Within r²SCAN+rVV10, an unsupported ultrathin film of alpha-phase Al2O3 (corundum, R-3c) consisting of 8 cation layers parallel to (01-12) (both surfaces with 1 × (2 Cl in place of one O) per 24 Å² cell each, indexed to a 4.8 Å × 4.8 Å × 13.0 Å cell) (remark: not checked against measurements) is found to have a mean bond length of Cl bound to 1 cation (at the surface) of 2.19 Å, a mean Bader charge of Cl bound to 1 cation (at the surface) of -0.81 e, a mean bond length of Cl bound to 2 cations (at the surface) of 2.29 Å, a mean Bader charge of Cl bound to 2 cations (at the surface) of -0.81 e, a mean bond length of O bound to 3 cations (at the surface) of 1.83 Å and a mean Bader charge of O bound to 3 cations (at the surface) of -1.66 e.